Computed values

* Mo2C in Pbcn, Ni_C: DFT-r2SCAN (remark: not checked against measurements) solution energy of Ni relative to bulk Ni and diamond 3.80 eV
* freestanding (-111)-oriented monoclinic Hf0.5Zr0.5O2 (P21/c) thin film with a thickness of 5 cation layers, Hf and Zr in alternate planes, with 4 HF taken up on each face per 44 Å² cell: r2SCAN+rVV10 (remark: not checked against measurements; sensitive to the arrangement of H; the k-mesh can miss a band edge) electron affinity from the bulk band edge for the surface with the higher vacuum level 2.52 eV, electron affinity measured from the bulk EC to the lower of the two surface vacuum levels 2.42 eV